Computed values

Crystal; Space group; Theory; Volume [Å^3/atom]
O4SnZr; Pnc2, orthorhombic; r²SCAN; 12.2